First-principles data

LDA gives GaCo2Ge (space group Fm-3m, no. 225) (uniaxial strain ∥ [111]: +2.25%, transverse dimensions constant) a net magnetic moment μ of 0.23 μB/atom. r²SCAN predicts that Co3MnHf2 (space group R-3m, no. 166) (under biaxial strain of -0.5% in the (0001) plane) has a net magnetic moment μ of 0.91 μB/atom.